[r2SCAN+rVV10] perovskite BaTiO3 with 2 Zr for Ti in 8 formula units, one quasi-random cell, stress-free, space group Cm (remark: not checked against measurements): largest deviation of O from its ideal lattice site = 0.10 angstrom
[r2SCAN+rVV10] perovskite cell of 4 SrTiO3 units with 3 of its strontium atoms replaced by barium, lowest arrangement found, (001) film clamped to the lattice of SrVO3, space group P4mm (remark: not checked against measurements; functionals give different forms of the perovskite cell; for one orientation of the dopants): largest deviation of O from its ideal lattice site = 0.09 angstrom
[r2SCAN+rVV10] perovskite cell of 4 SrTiO3 units with 3 of its strontium atoms replaced by barium, lowest arrangement found, (001) film clamped to the lattice of SrMoO3, space group Pm (remark: not checked against measurements; for one orientation of the dopants): largest deviation of O from its ideal lattice site = 0.05 angstrom
[r2SCAN+rVV10] SrHfO3 (perovskite, 8 f.u. cell, 1 Y in place of Hf, 1 F in place of O), relaxed to zero stress, lowest-energy configuration sampled, SG P1 (remark: not checked against measurements): largest deviation of O from its ideal lattice site = 0.63 angstrom, largest deviation of F from its ideal lattice site = 0.60 angstrom
[r2SCAN+rVV10] rutile-phase TiO2 containing 1 La and 1 V in place of Ti atoms per 8 formula units, relaxed to zero stress, lowest-energy configuration sampled, SG P1 (remark: not checked against measurements; the rutile cell is partly reconstructed): largest deviation of O from its ideal lattice site = 0.57 angstrom
[r2SCAN+rVV10] Ruddlesden-Popper Sr4Ti3O10 with 2 Al for Ti and 1 O vacancy in 2 formula units, lowest arrangement found, stress-free, space group Amm2 (remark: not checked against measurements): largest deviation of O from its ideal lattice site = 0.14 angstrom
[r2SCAN+rVV10] rutile-phase TiO2 containing 1 La and 1 Ta in place of Ti atoms per 16 formula units, relaxed to zero stress, lowest-energy configuration sampled, SG P1 (remark: not checked against measurements; the rutile cell is partly reconstructed; the rutile cell can't hold a distortion that may lower it): largest deviation of O from its ideal lattice site = 0.50 angstrom
[r2SCAN+rVV10] rutile-phase TiO2 containing 2 Ga and 2 Ta in place of Ti atoms per 8 formula units, most stable ordering identified (Cm), optimized at zero stress (remark: not checked against measurements): largest deviation of O from its ideal lattice site = 0.03 angstrom
[r2SCAN+rVV10] perovskite SrTiO3 supercell of 4 formula units with 1 Ti replaced by In and 1 H added interstitially, relaxed to zero stress, lowest-energy configuration sampled, SG P1 (remark: not checked against measurements): largest deviation of O from its ideal lattice site = 0.68 angstrom, average bond length dav of H = 0.998 angstrom, length of the shortest bond to any hydrogen atom = 0.998 angstrom, effective coordination number (ECN) of hydrogen = 1
[r2SCAN+rVV10] SrTiO3 (perovskite, 8 f.u. cell, 1 Sc in place of Ti, 1 F in place of O), most stable ordering identified (Cm), optimized at zero stress (remark: not checked against measurements): largest deviation of O from its ideal lattice site = 0.36 angstrom, largest deviation of F from its ideal lattice site = 0.36 angstrom
[r2SCAN+rVV10] rutile-phase TiO2 containing 1 Ga and 1 P in place of Ti atoms per 8 formula units, most stable ordering identified (Cm), optimized at zero stress (remark: not checked against measurements; functionals give different space groups): largest deviation of O from its ideal lattice site = 0.26 angstrom
[r2SCAN+rVV10] perovskite cell of 8 BaTiO3 units with 6 of its barium atoms replaced by calcium, one SQS supercell relaxed to zero stress, P42mc symmetry (remark: not checked against measurements): largest deviation of O from its ideal lattice site = 0.40 angstrom
[r2SCAN+rVV10] perovskite SrHfO3 supercell of 8 formula units with 1 Hf replaced by Al and 1 H added interstitially, relaxed to zero stress, lowest-energy configuration sampled, SG P1 (remark: not checked against measurements): largest deviation of O from its ideal lattice site = 0.70 angstrom, average bond length dav of H = 0.992 angstrom, length of the shortest bond to any hydrogen atom = 0.992 angstrom, effective coordination number (ECN) of hydrogen = 1
[r2SCAN+rVV10] perovskite cell of 8 CaTiO3 units with 5 of its titanium atoms replaced by tin, single quasirandom supercell with P1 symmetry at zero stress (remark: not checked against measurements): largest deviation of O from its ideal lattice site = 0.65 angstrom
[r2SCAN+rVV10] perovskite cell of 8 SrTiO3 units with 1 of its titanium atoms replaced by tin, stress-free, space group R3 (remark: not checked against measurements): largest deviation of O from its ideal lattice site = 0.26 angstrom
[r2SCAN+rVV10] rutile-phase TiO2 containing 1 Al and 1 P in place of Ti atoms per 16 formula units, relaxed to zero stress, lowest-energy configuration sampled, SG P1 (remark: not checked against measurements; the rutile cell can't hold a distortion that may lower it): largest deviation of O from its ideal lattice site = 0.52 angstrom
[r2SCAN+rVV10] rutile-phase TiO2 containing 1 Sc and 1 P in place of Ti atoms per 8 formula units, most stable ordering identified (Cm), optimized at zero stress (remark: not checked against measurements): largest deviation of O from its ideal lattice site = 0.36 angstrom
[r2SCAN+rVV10] perovskite cell of 8 SrTiO3 units with 3 of its titanium atoms replaced by hafnium, single quasirandom supercell with P1 symmetry at zero stress (remark: not checked against measurements): largest deviation of O from its ideal lattice site = 0.48 angstrom
[r2SCAN+rVV10] perovskite SrTiO3 with 3 Ba for Sr in 4 formula units, lowest arrangement found, (110) film at +2% biaxial strain, space group Pm (remark: not checked against measurements; for one orientation of the dopants): largest deviation of O from its ideal lattice site = 0.06 angstrom
[r2SCAN+rVV10] perovskite SrTiO3 with 1 Hf for Ti in 4 formula units, (111) film at +2% biaxial strain, space group P1 (remark: not checked against measurements; for one orientation of the dopants): largest deviation of O from its ideal lattice site = 0.34 angstrom
[r2SCAN+rVV10] perovskite cell of 4 SrTiO3 units with 1 of its titanium atoms replaced by zirconium, (110) epi layer, fully strained to SrRuO3, sp. gr. P1 (remark: not checked against measurements; for one orientation of the dopants): largest deviation of O from its ideal lattice site = 0.36 angstrom
[r2SCAN+rVV10] perovskite cell of 8 SrTiO3 units with 1 of its titanium atoms replaced by cerium, stress-free, space group R3 (remark: not checked against measurements): largest deviation of O from its ideal lattice site = 0.46 angstrom
[r2SCAN+rVV10] Sn-substituted Ruddlesden-Popper Sr3Ti2O7 (2 Sn on Ti sites per 2 f.u.), energetically most favorable arrangement found, stress-free cell (P21/m) (remark: not checked against measurements): largest deviation of O from its ideal lattice site = 0.22 angstrom
[r2SCAN+rVV10] perovskite cell of 4 SrTiO3 units with 1 of its titanium atoms replaced by zirconium, fully relaxed, space group P1 (remark: not checked against measurements; its symmetry isn't settled): largest deviation of O from its ideal lattice site = 0.40 angstrom